Simulation summary

CuZr (Cmcm)
functional: DFT (PBE)
DOS within ~0.2 eV of E$_{F}$: 0.926 states/eV per atom
average electron speed at the Fermi level: 2.428 10⁵ m/s

CrFeHgZn (P4mm), under 2 GPa pressure
functional: DFT (PBE)
remark: not the ground state
net magnetization: 1.4 Bohr magnetons per atom

Sc$_{2}$In$_{2}$GaN$_{5}$ (R3m), +1.5% biaxial strain parallel to (0001)
functional: DFT-LDA
m$_{h}$* (harmonic average over directions): 0.691 mₑ
energy relative to the unstrained structure: 6.822 meV/atom
average in-plane stress (tensile positive): 6.690 GPa

Al$_{2}$NP (P$\bar{6}$m2)
functional: rev-vdW-DF2
minimum optical phonon frequency ω$_{min}$ at the Γ point (imaginary modes negative): -300.7 cm⁻¹

NaLi$_{2}$F$_{3}$ (Immm), under 1.5 GPa pressure
functional: DFT (PBEsol)
minimum optical phonon frequency ω$_{min}$ at the Γ point (imaginary modes negative): -49.45 cm⁻¹
average high-frequency dielectric constant: 2.014

GeSi$_{5}$ (P3m1), under 4 GPa pressure
functional: Tersoff (force field)
average volume per atom: 20 Å³ per atom

zinc-blende gallium arsenide, -3% biaxial strain parallel to (001)
functional: r2SCAN meta-GGA
theoretical bandgap: 1.1 eV
measured: unstrained GaAs (F-43m): band gap 1.43 eV (bulk)

Pr2CoTiO6 (Fm-3m)
functional: DFT (PBEsol)
average volume per atom: 11 Å³ per atom

TiTa$_{2}$NbC$_{4}$ (Cmmm), +1.6% biaxial strain parallel to (001)
functional: r2SCAN meta-GGA
theoretical bandgap: 0.0 eV

CdCuAl$_{2}$ (P$\bar{3}$m1)
functional: DFT (PBEsol)
crystallographic density D$_{x}$: 5.270 g/cm^3
average nearest-neighbour interatomic distance: 2.499 angstrom
lattice parameter a: 3.998 angstrom
c: 5.234 angstrom
average Cd-site bond length (8 nearest neighbors): 2.834 angstrom

wurtzite beryllium telluride, -2.4% biaxial strain parallel to (0001)
functional: DFT (PBE)
lattice parameter a: 3.897 angstrom
c: 6.643 angstrom
crystallographic density D$_{x}$: 5.192 g/cm^3
average nearest-neighbour interatomic distance: 2.411 angstrom
minimum distance from Te to its nearest neighbors: 2.411 angstrom
largest Te–ligand distance in the first coordination shell: 2.456 angstrom
measured: unstrained BeTe (F-43m): density 5.09 g/cm³

Cu$_{2}$ZnGeTe$_{4}$ (I$\bar{4}$2m), +1% biaxial strain parallel to (100)
functional: r2SCAN meta-GGA
energy relative to the unstrained structure: 1.157 meV/atom
average in-plane stress (tensile positive): 0.712 GPa